{"compound": "BaSc2B2O7", "space_group": "R32, #155", "method": "optB88-vdW", "mean electron mass [m_e]": 0.61}
{"compound": "Na4Ag2SbAs", "space_group": "Amm2, #38", "method": "revPBE", "remark": "doubtful", "mean electron mass [m_e]": 0.21}
{"compound": "Mg3Zn5Se6Te2", "space_group": "P1, #1", "method": "DFT (LDA)", "mean electron mass [m_e]": 0.12}
{"compound": "brucite MgH2O2", "space_group": "P-3m1", "system": "sheet, 3 layers", "method": "DFT (LDA)", "remark": "doubtful", "mean electron mass [m_e]": 0.46}
{"compound": "1T-SnSSe", "system": "two-dimensional crystal, 1-layer", "method": "r²SCAN+D3(BJ)", "mean electron mass [m_e]": 0.34}
{"compound": "MgZnSiGeO6", "space_group": "R3, #146", "method": "DFT (PBE)", "mean electron mass [m_e]": 0.31}
{"compound": "W2MoS3Se3", "space_group": "Cm, #8", "method": "optB86b-vdW", "remark": "doubtful", "mean electron mass [m_e]": 0.55}
{"compound": "3R-MoSSe", "space_group": "R3m, #160", "system": "two-dimensional crystal, 1-layer", "method": "PBE+D3(BJ)", "remark": "doubtful", "mean electron mass [m_e]": 0.54}
{"compound": "magnesium hafnium zirconium oxide MgHfZrO5", "space_group": "Amm2, #38", "method": "DFT (PBE)", "mean electron mass [m_e]": 1.85}
{"compound": "hafnium zirconium oxide HfZrO4", "space_group": "C2/m, #12", "system": "two-dimensional crystal, 1-layer", "method": "rev-vdW-DF2", "mean electron mass [m_e]": 1.43}
{"compound": "indium gallium oxide InGaO3", "space_group": "R3c, #161", "method": "DFT (r2SCAN)", "mean electron mass [m_e]": 0.21}
{"compound": "Lu2Y2N3F3", "space_group": "Pm", "method": "DFT (PBE)", "mean electron mass [m_e]": 0.46}
{"compound": "In5AlAs2P4", "space_group": "Pmm2", "method": "DFT (r2SCAN)", "mean electron mass [m_e]": 0.08}
{"compound": "AlInO3", "space_group": "R3c", "method": "DFT (PBE)", "mean electron mass [m_e]": 0.27}
{"compound": "Al3In3Ga2P6As2", "space_group": "P1, #1", "method": "DFT (r2SCAN)", "mean electron mass [m_e]": 0.20}
{"compound": "InGaSSe", "space_group": "R3m, #160", "method": "r²SCAN+rVV10", "mean electron mass [m_e]": 0.14}
{"compound": "In2Al8P5SbAs4", "space_group": "Cm, #8", "method": "DFT (r2SCAN)", "mean electron mass [m_e]": 0.34}
{"compound": "HfSnSiGeO8", "space_group": "Cmm2, #35", "method": "DFT (PBEsol)", "mean electron mass [m_e]": 0.33}
{"compound": "aluminum indium oxide Al5In3O12", "space_group": "P1, #1", "method": "DFT (PBEsol)", "mean electron mass [m_e]": 0.28}
{"compound": "HfPt2S6", "space_group": "P-31m", "system": "sheet, 2 layers", "method": "r²SCAN+D3(BJ)", "mean electron mass [m_e]": 0.98}
{"compound": "BaNbSbO6", "space_group": "P312, #149", "method": "revPBE", "mean electron mass [m_e]": 0.67}
{"compound": "strontium hafnium titanium oxide Sr2HfTiO6", "space_group": "I4/m, #87", "method": "DFT (PBEsol)", "remark": "doubtful", "mean electron mass [m_e]": 0.77}
{"compound": "Al4In2P2As3Sb", "space_group": "Cm, #8", "method": "DFT (PBEsol)", "mean electron mass [m_e]": 0.10}
{"compound": "Cd8Zn4Se3S5Te4", "space_group": "P1, #1", "method": "DFT (PBEsol)", "mean electron mass [m_e]": 0.09}
{"compound": "TiSiO4", "space_group": "Pmc2_1, #26", "method": "DFT (PBEsol)", "remark": "doubtful", "mean electron mass [m_e]": 2.20}
{"compound": "sodium lithium tantalum oxide NaLiTa2O6", "space_group": "R3, #146", "method": "DFT (LDA)", "mean electron mass [m_e]": 2.33}
{"compound": "indium selenide InSe", "space_group": "R3m, #160", "system": "two-dimensional crystal, 2L", "method": "PBE+D3(BJ)", "mean electron mass [m_e]": 0.15}
{"compound": "tin zinc telluride SnZnTe2", "space_group": "R3m, #160", "system": "two-dimensional crystal, 1-layer", "method": "rev-vdW-DF2", "mean electron mass [m_e]": 0.33}
{"compound": "CSiO4", "space_group": "C2221", "method": "DFT (PBE)", "mean electron mass [m_e]": 0.57}
{"compound": "lead magnesium molybdenum oxide Pb2MgMoO6", "space_group": "I4/m, #87", "method": "r²SCAN+rVV10", "mean electron mass [m_e]": 1.01}
{"compound": "cadmium mercury zinc sulfide CdHgZnS3", "space_group": "P3m1, #156", "method": "DFT (LDA)", "remark": "doubtful: the gap is so narrow that the bands may be inverted", "mean electron mass [m_e]": 0.04}
{"compound": "CsRbBrI", "space_group": "I4/mmm, #139", "method": "DFT (PBEsol)", "mean electron mass [m_e]": 0.29}